compound  space group  method  result
HfIrRuY  I4/mmm  DFT-r2SCAN  ΔE$_{f}$ -0.83 eV/atom
BeCd$_{2}$MgSe$_{4}$  P$\bar{4}$2m  DFT-PBEsol  elastic-constant Debye temperature T$_{D}$ 236.2 K